Simulation summary

BaSe3 (space group P-421m); the study of doping limits (r²SCAN, against HSE06's band edges); n-type doping limit below the CBM 0.39 eV; E_F − E_V at the p-type doping limit -0.31 eV
Al2BaSe4 (space group Cccm, orthorhombic); the study of doping limits (r²SCAN+rVV10, against HSE06's band edges); n-type doping limit below the CBM 0.56 eV; E_F − E_V at the p-type doping limit 0.22 eV; larger of the n-type and p-type doping limits 0.56 eV
ordered Mg0.25Zn0.75S (space group P-43m, cubic); the study of doping limits (r²SCAN+rVV10, against HSE06's band edges); n-type doping limit below the CBM 0.20 eV; E_F − E_V at the p-type doping limit -0.08 eV
Rb2GeSe3 (space group C2/m, monoclinic); the study of doping limits (r²SCAN+rVV10, against HSE06's band edges); n-type doping limit below the CBM -0.01 eV